Relaxed structures from a DFT study of NbN (Fm-3m); in shear on (110) along [001]

They can include metastable forms, forms that only their symmetry keeps from distorting, and reference structures, such as a clean host or a free molecule. Many lattices were held, and may come from another functional.

The crystal (NbN), relaxed in r2SCAN with its shear strain held at 1.4% and its other strains free:
{"group": "C2/m", "cell": {"a": 5.367, "b": 3.119, "c": 3.12, "beta": 124.73}, "sites": [["N", "2d", 0, 0.5, 0.5], ["Nb", "2a", 0, 0, 0]]}

The crystal (NbN), relaxed in r2SCAN with its shear strain held at 3.5% and its other strains free:
{"group": "C2/m", "cell": {"a": 5.316, "b": 3.117, "c": 3.123, "beta": 123.94}, "sites": [["N", "2d", 0, 0.5, 0.5], ["Nb", "2a", 0, 0, 0]]}

The crystal (NbN), relaxed in r2SCAN with its shear strain held at 7% and its other strains free:
{"group": "C2/m", "cell": {"a": 5.235, "b": 3.108, "c": 3.134, "beta": 122.68}, "sites": [["N", "2d", 0, 0.5, 0.5], ["Nb", "2a", 0, 0, 0]]}

The crystal (NbN), relaxed in r2SCAN with its shear strain held at 10.5% and its other strains free:
{"group": "C2/m", "cell": {"a": 5.16, "b": 3.094, "c": 3.151, "beta": 121.44}, "sites": [["N", "2d", 0, 0.5, 0.5], ["Nb", "2a", 0, 0, 0]]}

The crystal (NbN), relaxed in r2SCAN with its shear strain held at 14% and its other strains free:
{"group": "C2/m", "cell": {"a": 5.086, "b": 3.083, "c": 3.168, "beta": 120.18}, "sites": [["N", "2d", 0, 0.5, 0.5], ["Nb", "2a", 0, 0, 0]]}

The crystal (NbN), relaxed in r2SCAN with its shear strain held at 17.5% and its other strains free:
{"group": "C2/m", "cell": {"a": 5.014, "b": 3.07, "c": 3.187, "beta": 118.91}, "sites": [["N", "2d", 0, 0.5, 0.5], ["Nb", "2a", 0, 0, 0]]}

The crystal (NbN), relaxed in r2SCAN with its shear strain held at 21% and its other strains free:
{"group": "C2/m", "cell": {"a": 4.937, "b": 3.065, "c": 3.202, "beta": 117.6}, "sites": [["N", "2d", 0, 0.5, 0.5], ["Nb", "2a", 0, 0, 0]]}

The crystal (NbN), relaxed in r2SCAN with its shear strain held at 15.75% and its other strains free:
{"group": "C2/m", "cell": {"a": 5.051, "b": 3.075, "c": 3.179, "beta": 119.55}, "sites": [["N", "2d", 0, 0.5, 0.5], ["Nb", "2a", 0, 0, 0]]}

The crystal (NbN), relaxed in r2SCAN with its shear strain held at 14.87% and its other strains free:
{"group": "C2/m", "cell": {"a": 5.069, "b": 3.078, "c": 3.174, "beta": 119.88}, "sites": [["N", "2d", 0, 0.5, 0.5], ["Nb", "2a", 0, 0, 0]]}

The crystal (NbN), relaxed in r2SCAN with its shear strain held at 24.5% and its other strains free:
{"group": "C2/m", "cell": {"a": 4.855, "b": 3.067, "c": 3.214, "beta": 116.26}, "sites": [["N", "2d", 0, 0.5, 0.5], ["Nb", "2a", 0, 0, 0]]}

The crystal (NbN), relaxed in r2SCAN with its shear strain held at 28% and its other strains free:
{"group": "C2/m", "cell": {"a": 4.77, "b": 3.073, "c": 3.225, "beta": 114.9}, "sites": [["N", "2d", 0, 0.5, 0.5], ["Nb", "2a", 0, 0, 0]]}

The crystal (NbN), relaxed in r2SCAN with its shear strain held at 31.5% and its other strains free:
{"group": "C2/m", "cell": {"a": 4.684, "b": 3.081, "c": 3.239, "beta": 113.56}, "sites": [["N", "2d", 0, 0.5, 0.5], ["Nb", "2a", 0, 0, 0]]}

The crystal (NbN), relaxed in r2SCAN with its shear strain held at 35% and its other strains free:
{"group": "C2/m", "cell": {"a": 4.595, "b": 3.093, "c": 3.258, "beta": 112.33}, "sites": [["N", "2d", 0, 0.5, 0.5], ["Nb", "2a", 0, 0, 0]]}

The crystal (NbN), relaxed in r2SCAN with its shear strain held at 38.5% and its other strains free:
{"group": "C2/m", "cell": {"a": 4.505, "b": 3.107, "c": 3.285, "beta": 111.3}, "sites": [["N", "2d", 0, 0.5, 0.5], ["Nb", "2a", 0, 0, 0]]}

The crystal (NbN), relaxed in r2SCAN with its shear strain held at 42% and its other strains free:
{"group": "C2/m", "cell": {"a": 4.415, "b": 3.124, "c": 3.319, "beta": 110.43}, "sites": [["N", "2d", 0, 0.5, 0.5], ["Nb", "2a", 0, 0, 0]]}

The crystal (NbN), relaxed in r2SCAN with its shear strain held at 45.5% and its other strains free:
{"group": "C2/m", "cell": {"a": 4.323, "b": 3.149, "c": 3.357, "beta": 109.72}, "sites": [["N", "2d", 0, 0.5, 0.5], ["Nb", "2a", 0, 0, 0]]}

The crystal (NbN), relaxed in r2SCAN with its shear strain held at 49% and its other strains free:
{"group": "C2/m", "cell": {"a": 4.229, "b": 3.186, "c": 3.403, "beta": 109.27}, "sites": [["N", "2d", 0, 0.5, 0.5], ["Nb", "2a", 0, 0, 0]]}

The crystal (NbN), relaxed in r2SCAN with its shear strain held at 52.5% and its other strains free:
{"group": "C2/m", "cell": {"a": 4.424, "b": 3.151, "c": 3.999, "beta": 121.39}, "sites": [["N", "2d", 0, 0.5, 0.5], ["Nb", "2a", 0, 0, 0]]}

The crystal (NbN), relaxed in r2SCAN with its shear strain held at 50.75% and its other strains free:
{"group": "C2/m", "cell": {"a": 4.407, "b": 3.132, "c": 3.902, "beta": 120.11}, "sites": [["N", "2d", 0, 0.5, 0.5], ["Nb", "2a", 0, 0, 0]]}

The crystal (NbN), relaxed in r2SCAN with its shear strain held at 49.87% and its other strains free:
{"group": "C2/m", "cell": {"a": 4.211, "b": 3.192, "c": 3.429, "beta": 109.54}, "sites": [["N", "2d", 0, 0.5, 0.5], ["Nb", "2a", 0, 0, 0]]}

The crystal (NbN), relaxed in r2SCAN with its shear strain held at 49.87% and its other strains free:
{"group": "C2/m", "cell": {"a": 4.376, "b": 3.106, "c": 3.798, "beta": 118.16}, "sites": [["N", "2d", 0, 0.5, 0.5], ["Nb", "2a", 0, 0, 0]]}

The crystal (NbN), relaxed in r2SCAN with its shear strain held at 49% and its other strains free:
{"group": "C2/m", "cell": {"a": 4.37, "b": 3.098, "c": 3.74, "beta": 117.24}, "sites": [["N", "2d", 0, 0.5, 0.5], ["Nb", "2a", 0, 0, 0]]}

The crystal (NbN), relaxed in r2SCAN with its shear strain held at 47.25% and its other strains free:
{"group": "C2/m", "cell": {"a": 4.276, "b": 3.167, "c": 3.377, "beta": 109.39}, "sites": [["N", "2d", 0, 0.5, 0.5], ["Nb", "2a", 0, 0, 0]]}

The crystal (NbN), relaxed in r2SCAN with its shear strain held at 48.12% and its other strains free:
{"group": "C2/m", "cell": {"a": 4.255, "b": 3.175, "c": 3.395, "beta": 109.46}, "sites": [["N", "2d", 0, 0.5, 0.5], ["Nb", "2a", 0, 0, 0]]}

The crystal (NbN), relaxed in PBEsol with its shear strain held at 1.4% and its other strains free:
{"group": "C2/m", "cell": {"a": 5.33, "b": 3.097, "c": 3.098, "beta": 124.73}, "sites": [["N", "2d", 0, 0.5, 0.5], ["Nb", "2a", 0, 0, 0]]}

The crystal (NbN), relaxed in PBEsol with its shear strain held at 3.5% and its other strains free:
{"group": "C2/m", "cell": {"a": 5.278, "b": 3.096, "c": 3.1, "beta": 123.94}, "sites": [["N", "2d", 0, 0.5, 0.5], ["Nb", "2a", 0, 0, 0]]}

The crystal (NbN), relaxed in PBEsol with its shear strain held at 7% and its other strains free:
{"group": "C2/m", "cell": {"a": 5.197, "b": 3.089, "c": 3.11, "beta": 122.66}, "sites": [["N", "2d", 0, 0.5, 0.5], ["Nb", "2a", 0, 0, 0]]}

The crystal (NbN), relaxed in PBEsol with its shear strain held at 10.5% and its other strains free:
{"group": "C2/m", "cell": {"a": 5.121, "b": 3.076, "c": 3.127, "beta": 121.43}, "sites": [["N", "2d", 0, 0.5, 0.5], ["Nb", "2a", 0, 0, 0]]}

The crystal (NbN), relaxed in PBEsol with its shear strain held at 14% and its other strains free:
{"group": "C2/m", "cell": {"a": 5.047, "b": 3.066, "c": 3.144, "beta": 120.17}, "sites": [["N", "2d", 0, 0.5, 0.5], ["Nb", "2a", 0, 0, 0]]}

The crystal (NbN), relaxed in PBEsol with its shear strain held at 17.5% and its other strains free:
{"group": "C2/m", "cell": {"a": 4.975, "b": 3.054, "c": 3.163, "beta": 118.91}, "sites": [["N", "2d", 0, 0.5, 0.5], ["Nb", "2a", 0, 0, 0]]}

The crystal (NbN), relaxed in PBEsol with its shear strain held at 21% and its other strains free:
{"group": "C2/m", "cell": {"a": 4.898, "b": 3.049, "c": 3.177, "beta": 117.61}, "sites": [["N", "2d", 0, 0.5, 0.5], ["Nb", "2a", 0, 0, 0]]}

The crystal (NbN), relaxed in PBEsol with its shear strain held at 15.75% and its other strains free:
{"group": "C2/m", "cell": {"a": 5.012, "b": 3.059, "c": 3.153, "beta": 119.54}, "sites": [["N", "2d", 0, 0.5, 0.5], ["Nb", "2a", 0, 0, 0]]}

The crystal (NbN), relaxed in PBEsol with its shear strain held at 24.5% and its other strains free:
{"group": "C2/m", "cell": {"a": 4.817, "b": 3.049, "c": 3.191, "beta": 116.29}, "sites": [["N", "2d", 0, 0.5, 0.5], ["Nb", "2a", 0, 0, 0]]}

The crystal (NbN), relaxed in PBEsol with its shear strain held at 28% and its other strains free:
{"group": "C2/m", "cell": {"a": 4.734, "b": 3.055, "c": 3.204, "beta": 114.95}, "sites": [["N", "2d", 0, 0.5, 0.5], ["Nb", "2a", 0, 0, 0]]}

The crystal (NbN), relaxed in PBEsol with its shear strain held at 31.5% and its other strains free:
{"group": "C2/m", "cell": {"a": 4.649, "b": 3.062, "c": 3.219, "beta": 113.64}, "sites": [["N", "2d", 0, 0.5, 0.5], ["Nb", "2a", 0, 0, 0]]}

The crystal (NbN), relaxed in PBEsol with its shear strain held at 35% and its other strains free:
{"group": "C2/m", "cell": {"a": 4.562, "b": 3.072, "c": 3.237, "beta": 112.4}, "sites": [["N", "2d", 0, 0.5, 0.5], ["Nb", "2a", 0, 0, 0]]}

The crystal (NbN), relaxed in PBEsol with its shear strain held at 38.5% and its other strains free:
{"group": "C2/m", "cell": {"a": 4.472, "b": 3.087, "c": 3.26, "beta": 111.26}, "sites": [["N", "2d", 0, 0.5, 0.5], ["Nb", "2a", 0, 0, 0]]}

The crystal (NbN), relaxed in PBEsol with its shear strain held at 42% and its other strains free:
{"group": "C2/m", "cell": {"a": 4.384, "b": 3.103, "c": 3.292, "beta": 110.33}, "sites": [["N", "2d", 0, 0.5, 0.5], ["Nb", "2a", 0, 0, 0]]}

The crystal (NbN), relaxed in PBEsol with its shear strain held at 45.5% and its other strains free:
{"group": "C2/m", "cell": {"a": 4.299, "b": 3.123, "c": 3.335, "beta": 109.68}, "sites": [["N", "2d", 0, 0.5, 0.5], ["Nb", "2a", 0, 0, 0]]}

The crystal (NbN), relaxed in PBEsol with its shear strain held at 47.25% and its other strains free:
{"group": "C2/m", "cell": {"a": 4.254, "b": 3.137, "c": 3.358, "beta": 109.43}, "sites": [["N", "2d", 0, 0.5, 0.5], ["Nb", "2a", 0, 0, 0]]}

The crystal (NbN), relaxed in PBEsol with its shear strain held at 48.12% and its other strains free:
{"group": "C2/m", "cell": {"a": 4.235, "b": 3.143, "c": 3.379, "beta": 109.56}, "sites": [["N", "2d", 0, 0.5, 0.5], ["Nb", "2a", 0, 0, 0]]}

The crystal (NbN), relaxed in PBEsol with its shear strain held at 48.56% and its other strains free:
{"group": "C2/m", "cell": {"a": 4.227, "b": 3.14, "c": 3.387, "beta": 109.52}, "sites": [["N", "2d", 0, 0.5, 0.5], ["Nb", "2a", 0, 0, 0]]}

The crystal (NbN), relaxed in PBEsol with its shear strain held at 52.5% and its other strains free:
{"group": "C2/m", "cell": {"a": 4.322, "b": 3.079, "c": 3.824, "beta": 118.03}, "sites": [["N", "2d", 0, 0.5, 0.5], ["Nb", "2a", 0, 0, 0]]}

The crystal (NbN), relaxed in PBEsol with its shear strain held at 48.56% and its other strains free:
{"group": "C2/m", "cell": {"a": 4.321, "b": 3.053, "c": 3.607, "beta": 114.72}, "sites": [["N", "2d", 0, 0.5, 0.5], ["Nb", "2a", 0, 0, 0]]}

The crystal (NbN), relaxed in PBEsol with its shear strain held at 50.75% and its other strains free:
{"group": "C2/m", "cell": {"a": 4.307, "b": 3.069, "c": 3.714, "beta": 116.34}, "sites": [["N", "2d", 0, 0.5, 0.5], ["Nb", "2a", 0, 0, 0]]}

The crystal (NbN), relaxed in PBEsol with its shear strain held at 49% and its other strains free:
{"group": "C2/m", "cell": {"a": 4.316, "b": 3.054, "c": 3.625, "beta": 114.93}, "sites": [["N", "2d", 0, 0.5, 0.5], ["Nb", "2a", 0, 0, 0]]}

The crystal (NbN), relaxed in RPBE with its shear strain held at 3.5% and its other strains free:
{"group": "C2/m", "cell": {"a": 5.353, "b": 3.139, "c": 3.144, "beta": 123.94}, "sites": [["N", "2d", 0, 0.5, 0.5], ["Nb", "2a", 0, 0, 0]]}

The crystal (NbN), relaxed in RPBE with its shear strain held at 7% and its other strains free:
{"group": "C2/m", "cell": {"a": 5.271, "b": 3.13, "c": 3.156, "beta": 122.67}, "sites": [["N", "2d", 0, 0.5, 0.5], ["Nb", "2a", 0, 0, 0]]}

The crystal (NbN), relaxed in RPBE with its shear strain held at 10.5% and its other strains free:
{"group": "C2/m", "cell": {"a": 5.195, "b": 3.118, "c": 3.172, "beta": 121.43}, "sites": [["N", "2d", 0, 0.5, 0.5], ["Nb", "2a", 0, 0, 0]]}

The crystal (NbN), relaxed in RPBE with its shear strain held at 14% and its other strains free:
{"group": "C2/m", "cell": {"a": 5.121, "b": 3.106, "c": 3.19, "beta": 120.17}, "sites": [["N", "2d", 0, 0.5, 0.5], ["Nb", "2a", 0, 0, 0]]}

The crystal (NbN), relaxed in RPBE with its shear strain held at 17.5% and its other strains free:
{"group": "C2/m", "cell": {"a": 5.049, "b": 3.094, "c": 3.209, "beta": 118.91}, "sites": [["N", "2d", 0, 0.5, 0.5], ["Nb", "2a", 0, 0, 0]]}

The crystal (NbN), relaxed in RPBE with its shear strain held at 21% and its other strains free:
{"group": "C2/m", "cell": {"a": 4.972, "b": 3.089, "c": 3.225, "beta": 117.61}, "sites": [["N", "2d", 0, 0.5, 0.5], ["Nb", "2a", 0, 0, 0]]}

The crystal (NbN), relaxed in RPBE with its shear strain held at 15.75% and its other strains free:
{"group": "C2/m", "cell": {"a": 5.086, "b": 3.099, "c": 3.2, "beta": 119.54}, "sites": [["N", "2d", 0, 0.5, 0.5], ["Nb", "2a", 0, 0, 0]]}

The crystal (NbN), relaxed in RPBE with its shear strain held at 24.5% and its other strains free:
{"group": "C2/m", "cell": {"a": 4.89, "b": 3.089, "c": 3.239, "beta": 116.3}, "sites": [["N", "2d", 0, 0.5, 0.5], ["Nb", "2a", 0, 0, 0]]}

The crystal (NbN), relaxed in RPBE with its shear strain held at 28% and its other strains free:
{"group": "C2/m", "cell": {"a": 4.805, "b": 3.095, "c": 3.253, "beta": 114.98}, "sites": [["N", "2d", 0, 0.5, 0.5], ["Nb", "2a", 0, 0, 0]]}

The crystal (NbN), relaxed in RPBE with its shear strain held at 31.5% and its other strains free:
{"group": "C2/m", "cell": {"a": 4.72, "b": 3.102, "c": 3.269, "beta": 113.69}, "sites": [["N", "2d", 0, 0.5, 0.5], ["Nb", "2a", 0, 0, 0]]}

The crystal (NbN), relaxed in RPBE with its shear strain held at 35% and its other strains free:
{"group": "C2/m", "cell": {"a": 4.633, "b": 3.114, "c": 3.29, "beta": 112.49}, "sites": [["N", "2d", 0, 0.5, 0.5], ["Nb", "2a", 0, 0, 0]]}

The crystal (NbN), relaxed in RPBE with its shear strain held at 38.5% and its other strains free:
{"group": "C2/m", "cell": {"a": 4.542, "b": 3.129, "c": 3.315, "beta": 111.4}, "sites": [["N", "2d", 0, 0.5, 0.5], ["Nb", "2a", 0, 0, 0]]}

The crystal (NbN), relaxed in RPBE with its shear strain held at 42% and its other strains free:
{"group": "C2/m", "cell": {"a": 4.454, "b": 3.146, "c": 3.354, "beta": 110.65}, "sites": [["N", "2d", 0, 0.5, 0.5], ["Nb", "2a", 0, 0, 0]]}

The crystal (NbN), relaxed in RPBE with its shear strain held at 45.5% and its other strains free:
{"group": "C2/m", "cell": {"a": 4.367, "b": 3.168, "c": 3.403, "beta": 110.18}, "sites": [["N", "2d", 0, 0.5, 0.5], ["Nb", "2a", 0, 0, 0]]}

The crystal (NbN), relaxed in RPBE with its shear strain held at 49% and its other strains free:
{"group": "C2/m", "cell": {"a": 4.424, "b": 3.127, "c": 3.802, "beta": 117.91}, "sites": [["N", "2d", 0, 0.5, 0.5], ["Nb", "2a", 0, 0, 0]]}

The crystal (NbN), relaxed in RPBE with its shear strain held at 46.62% and its other strains free:
{"group": "C2/m", "cell": {"a": 4.34, "b": 3.176, "c": 3.423, "beta": 110.15}, "sites": [["N", "2d", 0, 0.5, 0.5], ["Nb", "2a", 0, 0, 0]]}

The crystal (NbN), relaxed in RPBE with its shear strain held at 47.81% and its other strains free:
{"group": "C2/m", "cell": {"a": 4.418, "b": 3.11, "c": 3.719, "beta": 116.55}, "sites": [["N", "2d", 0, 0.5, 0.5], ["Nb", "2a", 0, 0, 0]]}

The crystal (NbN), relaxed in RPBE with its shear strain held at 46.62% and its other strains free:
{"group": "C2/m", "cell": {"a": 4.427, "b": 3.106, "c": 3.661, "beta": 115.69}, "sites": [["N", "2d", 0, 0.5, 0.5], ["Nb", "2a", 0, 0, 0]]}

The crystal (NbN), relaxed in RPBE with its shear strain held at 46.06% and its other strains free:
{"group": "C2/m", "cell": {"a": 4.355, "b": 3.169, "c": 3.419, "beta": 110.3}, "sites": [["N", "2d", 0, 0.5, 0.5], ["Nb", "2a", 0, 0, 0]]}
